First-principles data

At the harmonic transition-state theory on optB88-vdW//rev-vdW-DF2 level, Zn(C2H5)2* → Zn(C2H5)* + C2H5* on molybdenum(110) with a preadsorbed acac layer of 2.3 acac per nm² (1.75 nm² cell, acac: acetylacetonate) (remark: the same calculation in rev-vdW-DF2 missed its lab check on clean surfaces' barriers; the layer has a lower arrangement that the search missed; may be too fast, as any rise to the separated fragments isn't counted) shows a log10 of the unblocked reaction probability per gas-surface encounter at 300 °C (no blocking by the layer) of 0.0.